First-principles data

[optB88-vdW//rev-vdW-DF2] reaction Rh(cod)(Cp)* → Rh(cyclo[CCHCHCHCH])(cod)* + H* on Rh(211) precovered with 7.9 O per nm², 1.78 nm² cell, cod: 1,5-cyclooctadiene (remark: the same calculation in rev-vdW-DF2 missed its lab check on clean surfaces' barriers; the surface itself rearranges; the layer rearranges into a higher form than its reference, and a lower one may exist; an adsorbate's ring lies on the surface, and has nearly left its metal): E_TS − E_IS, with the adsorbed reactant as initial state = 1.08 eV
[rev-vdW-DF2] CH₂CHCH₂* dissociating to CH₂CHCH* + H* on Al/Cu-terminated θ-CuAl₂(101) (remark: this method missed its lab check; the surface itself rearranges): E_TS − E_IS, with the adsorbed reactant as initial state = 1.25 eV
[r2SCAN+rVV10//rev-vdW-DF2] HCOOH* → COOH* + H* on Ir(211) precovered with 1.8 CH₂CHCH₂/nm², 1.09 nm² surface supercell (remark: the same calculation in rev-vdW-DF2 missed its lab check on clean surfaces' barriers): E_TS − E_IS, with the adsorbed reactant as initial state = 0.12 eV, reverse barrier referenced to the products adsorbed separately = 1.14 eV
[optB88-vdW//rev-vdW-DF2] reaction Ni(CH2CHCH2)(Cp)* → Ni(CH2CHCH)(Cp)* + H* on Ni/Si-terminated NiSi(111) precovered with 7.8 Ni per nm², 1.16 nm² surface supercell (remark: the same calculation in rev-vdW-DF2 missed its lab check on clean surfaces' barriers; an adsorbed state may be short-lived; the barrier may be far too high, as the path may not begin at the reactant's lowest pose): E_TS − E_IS, with the adsorbed reactant as initial state = 0.91 eV
[RPBE//rev-vdW-DF2] Al(CH₃)Cl₂* dissociating to AlCl₂* + CH₃* on Al/Cu-terminated η2 CuAl(001) in the b < c < a axis convention: E_TS − E_IS, with the adsorbed reactant as initial state = 0.69 eV, TS energy vs. gas-phase reactant = -0.56 eV
[optB88-vdW//rev-vdW-DF2] the reaction chd* → cyclo[CH2CHCHCHCHCH]* + H* on Ru(0001) precovered with 1.9 (Cp) per nm², 1.59 nm² cell, chd: 1,3-cyclohexadiene (remark: the same calculation in rev-vdW-DF2 missed its lab check on clean surfaces' barriers): E_TS − E_IS, with the adsorbed reactant as initial state = 0.18 eV
[optB88-vdW//rev-vdW-DF2] the reaction SiH3Cl* → SiH3* + Cl* on Si-terminated CoSi2(111) precovered with 9.9 Cl per nm², 1.12 nm² cell (remark: the same calculation in rev-vdW-DF2 missed its lab check on clean surfaces' barriers; the surface itself rearranges; the layer has a lower arrangement that the search missed; the saddle has no imaginary mode on a rigid slab; the layer rearranges into a higher form than its reference, and a lower one may exist; may include a further rebuilding of the surface; DFT didn't follow the whole path): E_TS − E_IS, with the adsorbed reactant as initial state = 4.02 eV
[rev-vdW-DF2] the reaction CHCCC* → CCCC* + H* on Al/Ru-terminated RuAl(110) (remark: this method missed its lab check): E_TS − E_IS, with the adsorbed reactant as initial state = 0.64 eV
[optB88-vdW//rev-vdW-DF2] the reaction MoO2Cl2* → MoO2Cl* + Cl* on Si-terminated tetragonal MoSi2(112) precovered with 5.6 I per nm², 1.24 nm² cell (remark: the same calculation in rev-vdW-DF2 missed its lab check on clean surfaces' barriers; the surface itself rearranges; the layer rearranges into a higher form than its reference, and a lower one may exist; the search may have missed a lower arrangement of the layer; only an estimate, as no saddle converged; further bonds break past the saddle): E_TS − E_IS, with the adsorbed reactant as initial state = 0.47 eV, TS energy vs. gas-phase reactant = -1.18 eV, coverage-induced shift of the transition-state energy from its clean-surface value, both relative to the gas phase = 1.62 eV
[RPBE//rev-vdW-DF2] SiH₂Cl₂(ads) → SiH₂Cl(ads) + Cl(ads) on Mo₃Si(110) (Si termination, F precoverage 14.8 nm⁻²), 1.35 nm² surface supercell (remark: the surface itself rearranges; the layer rearranges into a lower form than its reference; it may split as it lands; the layer has a lower arrangement that the search missed; counts from the reactant's rearranged layer; the top may be too high, as its layer is in a higher form than the reactant's; may include a further rebuilding of the surface; the reactant is unbound in this method, so this means little): E_TS − E_IS, with the adsorbed reactant as initial state = 3.46 eV
[rev-vdW-DF2] elementary step H₂O* → OH* + H* on Br-covered Mo(321) with 7.2 preadsorbed Br atoms per nm², 1.11 nm² surface supercell (remark: this method missed its lab check on clean surfaces' barriers): E_TS − E_IS, with the adsorbed reactant as initial state = 0.53 eV, reverse barrier referenced to the products adsorbed separately = 1.77 eV, coverage-induced shift of the transition-state energy from its clean-surface value, both relative to the gas phase = 0.33 eV
[r2SCAN+rVV10//rev-vdW-DF2] cleavage of iodine from surface-bound SiH₂I₂, with SiH₂I and I both staying adsorbed, on Mo₅Si₃(110) terminated by silicon (remark: the same calculation in rev-vdW-DF2 missed its lab check; the barrier may be too low, as DFT didn't follow the whole path; it probably has a faster way to split): E_TS − E_IS, with the adsorbed reactant as initial state = 0.45 eV, TS energy vs. gas-phase reactant = -1.65 eV
[rev-vdW-DF2] the reaction Si2H6* → SiH3SiH2* + H* on Ru/Si-terminated CsCl-type RuSi(110) precovered with 6.2 CO per nm², 0.97 nm² cell (remark: this method missed its lab check on clean surfaces' barriers; an adsorbate has partly split; an adsorbed state may be short-lived; it may split as it lands; the saddle has no imaginary mode on a rigid slab): E_TS − E_IS, with the adsorbed reactant as initial state = 0.19 eV
[r2SCAN+rVV10//rev-vdW-DF2] Ti(C₆H₆)₂* → Ti(C₆H₆)* + C₆H₆* on C54-TiSi₂(111) (Si-terminated) with 3.9 N(CH₃)₂/nm² preadsorbed, 1.82 nm² surface supercell (remark: the same calculation in rev-vdW-DF2 missed its lab check on clean surfaces' barriers; the barrier may be too high, as the path starts above the reactants' lowest state; the layer rearranges into a higher form than its reference, and a lower one may exist; the search may have missed a lower arrangement of the layer; DFT didn't follow the whole path): E_TS − E_IS, with the adsorbed reactant as initial state = 2.04 eV, TS energy vs. gas-phase reactant = 1.45 eV
[rev-vdW-DF2] N(CH₃)₂* → CH₃NCH₂* + H* on Si-terminated NbSi₂(101̄2) with 13.7 Si/nm² preadsorbed, 1.53 nm² surface supercell (remark: this method missed its lab check on clean surfaces' barriers; the surface itself rearranges; the layer rearranges into a higher form than its reference, and a lower one may exist; the layer has a lower arrangement that the search missed): E_TS − E_IS, with the adsorbed reactant as initial state = 1.22 eV
[optB88-vdW//rev-vdW-DF2] the reaction Ni(PF3)* → Ni* + PF3* on Al-terminated Ni2Al3(10-11) (remark: the same calculation in rev-vdW-DF2 missed its lab check; the barrier may be too low, as DFT didn't follow the whole path; an earlier saddle may be higher): E_TS − E_IS, with the adsorbed reactant as initial state = 0.90 eV
[rev-vdW-DF2] reaction Hf(CH3O)(MeCp)2(CH3)* → Hf(CH3O)(MeCp)2(CH2)* + H* on Hf/N-terminated HfN(100) (remark: this method missed its lab check): E_TS − E_IS, with the adsorbed reactant as initial state = 1.10 eV, TS energy vs. gas-phase reactant = -1.16 eV
[RPBE//rev-vdW-DF2] reaction Co(Me-amd)2* → Co(Me-amd)* + Me-amd* on Co/Si-terminated CoSi(100) precovered with 14.1 Si per nm², 1.56 nm² cell, Me-amd: N,N'-dimethylacetamidinate (remark: the surface itself rearranges; the barrier may be far too high, as the path may not begin at the reactant's lowest pose; the saddle is mainly another motion than the bond's breaking; DFT didn't follow the whole path): E_TS − E_IS, with the adsorbed reactant as initial state = 2.02 eV
[RPBE//rev-vdW-DF2] reaction Rh(Cp)* → Rh(cyclo[CCHCHCHCH])* + H* on Si-terminated MnP-type RhSi(011) (axes b < a < c) precovered with 15.2 Si per nm², 1.58 nm² surface supercell (remark: the surface itself rearranges): E_TS − E_IS, with the adsorbed reactant as initial state = 1.74 eV
[rev-vdW-DF2] decomposition of adsorbed Si(CH₃)₃(OC(CF₃)(CHC(CF₃)(O))) to adsorbed Si(CH₃)₂(OC(CF₃)(CHC(CF₃)(O))) and adsorbed CH₃ on Cu(111) (remark: this method missed its lab check): E_TS − E_IS, with the adsorbed reactant as initial state = 1.75 eV, TS energy vs. gas-phase reactant = 0.95 eV
[rev-vdW-DF2] reaction Zr(CH₃O)(CH₃)* → Zr(CH₃)* + CH₃O* on Al-terminated D0₂₃-ZrAl₃(110) (remark: this method missed its lab check): E_TS − E_IS, with the adsorbed reactant as initial state = 1.16 eV
[rev-vdW-DF2] reaction AlH(CH₃)₂* → Al(CH₃)₂* + H* on Al-terminated Al₃Ta(110) precovered with 8.6 CH₃ per nm², 1.4 nm² surface supercell (remark: this method missed its lab check on clean surfaces' barriers; an adsorbed state may be short-lived; the layer has a lower arrangement that the search missed; the layer rearranges into a higher form than its reference, and a lower one may exist): E_TS − E_IS, with the adsorbed reactant as initial state = 1.45 eV
[RPBE//rev-vdW-DF2] the reaction SiClCH3* → CH3* + SiCl* on Si/Ti-terminated Ti5Si3(0001) (remark: the program warned about an electronic state): E_TS − E_IS, with the adsorbed reactant as initial state = 1.36 eV
[rev-vdW-DF2] Al(CH₂CHCH₂)(C₂H₅)₂* → Al(C₂H₅)₂* + CH₂CHCH₂* on Al-terminated NiAl(100) (remark: this method missed its lab check): E_TS − E_IS, with the adsorbed reactant as initial state = 0.07 eV, TS energy vs. gas-phase reactant = -2.71 eV